First-principles data

Compound, Symmetry, Case, Functional, Remark, Result
2H-AlN, -, "C_Al defect, total magnetic moment 1 μB for q = -2 and 0 μB for q = -3, metastable configuration at q = -2", HSE06 hybrid DFT, one charge is never the lowest (negative U), configuration coordinate displacement ΔQ for the -2/-3 transition 1.44 amu^½ Å; maximum atomic displacement between charge states -2 and -3 0.15 Å
Cu₃Al, Pmmn, "free-standing (001) slab, 1.34 nm thick,, Al/Cu termination on both sides with the cut 0.77 Å above the next Cu layer, 12 atomic layers, axes chosen so that a is shorter than b", RPBE on rescaled r2SCAN geometries, this method missed its lab check on elements' work functions, electron work function 4.28 eV